Calculations on a (1 0 0)-oriented Mn2Ca3O7 surface in #36 (top layer O, then Ca, from the bulk band edges) with r2SCAN+U yield an ionization potential of 4.38 eV.

With HSE, we obtain for the (001) surface of Sb16Se21S3 in P-1 (ending in 3 Se over S and 4 Sb, from the bulk band edges) an ionization potential of 5.52 eV.